CsRbTe2 (space group Pmc21) (+1% biaxial strain in the (001) plane) was studied in DFT-HSE06, where its calculated band gap equals 1.80 eV.
Within DFT-HSE06, Ba4PoTe3 (space group Pm-3m) (+0.8% biaxial strain in the (001) plane) is found to have a calculated band gap of 2.26 eV.
BaAg2TiF8 (space group P2/m) (at 4 GPa) was studied in DFT-HSE06, where its calculated band gap equals 3.47 eV.
Within DD-r2SCANH+SOC, ordered Cs2AuSb0.5P0.5 (space group No. 38) is found to have a calculated band gap of 1.86 eV.